Simulation summary

crystal & symmetry & theory & remark & result \\
\hline
In$_4$NP$_2$Sb & P3m1, trigonal & HSE06 & doubtful: it includes the strain energy of another functional's geometry & energy of formation 0.01 eV per atom \\
CoNi$_4$ & I4/mmm, tetragonal & HSE06 & - & net moment 1.06 μB per atom \\
PbMgSe2 & Pmc21 & PBEsol & - & theoretical band gap 1.40 eV \\
AgInOS & P2$_1$/c, monoclinic & LDA & - & volume 18.6 Å³ per atom \\